Computed values

DFT-r2SCAN gives HgTe (F-43m) (-1.5% uniaxial strain along [110]) a strain energy per atom of 0.865 meV per atom and a uniaxial stress (tension positive) of -0.549 GPa.

PET-OMat-S (machine-learned potential) predicts that ordered ScP0.25As0.75 (Cmmm, #65) (+3% uniaxial strain along [010]) has a strain energy per atom of 9.045 meV per atom and a uniaxial stress (tension positive) of 4.529 GPa.

rVV10 gives ZrHf2SSe5 (P3m1) (-0.5% uniaxial strain along [11-20]) a strain energy per atom of 0.213 meV per atom and a uniaxial stress (tension positive) of -0.538 GPa.

BLYP gives body-centered tetragonal In (+2% uniaxial strain along [001], other dimensions held) (remark: doubtful) a strain energy per atom of 1.225 meV per atom and a uniaxial stress (tension positive) of 0.457 GPa.